1. Ru2Al3 (space group I4/mmm), randomly placed Ru atoms on Al sites, 12.0 per 100 lattice sites, or 20% of the Al sites, begun with parallel moments: GGA-PBEsol (remark: a cell changed shape, which a film might not allow) average magnitude of the atomic magnetic moments 0.03 μ_B, maximum absolute atomic magnetic moment 1.26 μ_B
2. CoSi2 (space group Fm-3m), randomly placed Co atoms on Si sites, 5.8 per 100 lattice sites, or 9% of the Si sites, begun with parallel moments: LDA on PBEsol geometries average magnitude of the atomic magnetic moments 0.03 μ_B, maximum absolute atomic magnetic moment 0.93 μ_B